{"compound": "monoclinic ZrO2", "space_group": "P2_1/c", "system": "Sn(Zr) center, charge 0", "method": "r2SCAN meta-GGA", "remark": "such values missed their lab check, which had only other elements", "initial-state Zr 3d binding-energy shift from the perfect crystal (one atom 3.3 Å from the defect's centre) [eV]": -0.05, "initial-state Zr 3d binding-energy shift from the perfect crystal (mean over 2 atoms 3.4 Å from the defect's centre) [eV]": 0.00, "initial-state Zr 3d binding-energy shift from the perfect crystal (one atom 3.5 Å from the defect's centre, the lower in value of 2 sorts there) [eV]": -0.10, "initial-state Zr 3d binding-energy shift from the perfect crystal (mean over 2 atoms 3.5 Å from the defect's centre, the higher in value of 2 sorts there) [eV]": -0.01, "initial-state Zr 3d binding-energy shift from the perfect crystal (one atom 3.6 Å from the defect's centre) [eV]": -0.08}
{"compound": "HfZrO4", "space_group": "Pc", "system": "Al(Zr) center, polar orthorhombic phase, Hf and Zr in alternate (001) planes, charge -1", "method": "r2SCAN meta-GGA", "remark": "such values missed their lab check, which had only other elements", "initial-state Zr 3d binding-energy shift from the perfect crystal (one atom 3.8 Å from the defect's centre) [eV]": -0.43, "initial-state Hf 4f binding-energy shift from the perfect crystal (one atom 4.2 Å from the defect's centre) [eV]": -0.35}